Computed values

LDA predicts that the S_I defect in a sheet of H1 I1 Sr1 (1 out of 8) has a conduction band minimum below the vacuum level of 5.9 eV.
MS1 predicts that a Br2 Cl4 Fr2 Po1(101) slab in I4/mmm, no. 139 (12.4-Å-thick slab) has a conduction band minimum below the vacuum level of 3.1 eV.
TM gives a freestanding sheet of S2 Se4 Zr3 in C2/m, no. 12 (layer number N = 1) a conduction band minimum below the vacuum level of 5.1 eV.
HISS predicts that a Gd1 S2(001) slab in P2₁/c, no. 14 (11.6-Å-thick slab) has a conduction band minimum below the vacuum level of 3.6 eV.